Q: What does r2SCAN+rVV10 give for SrTiO3 in the perovskite structure with 1 Na and 1 Nb substituting for Sr and Ti, respectively, per 8 f.u. (one quasi-random cell, stress-free, space group Cm) (remark: not checked against measurements)?
A: The mean strontium–ligand distance is 2.723 Å, the minimum bond length around Sr is 2.564 Å, the ECN of Sr is 11.2, the largest strontium shift from the ideal position is 0.13 Å, the mean sodium–ligand distance is 2.721 Å and the minimum bond length around Na is 2.460 Å.

Task: estimate the r2SCAN+rVV10 result for a coherent, periodic (001) multilayer of perovskite-phase SrTiO3 and LaScO3 (1 and 1 cation planes in turn, stress-free, space group Pc) (remark: not checked against measurements).
Answer: mean strontium–ligand distance 2.702 Å, minimum bond length around Sr 2.449 Å, ECN of Sr 8.7, largest strontium shift from the ideal position 0.05 Å, mean lanthanum–ligand distance 2.569 Å and minimum bond length around La 2.357 Å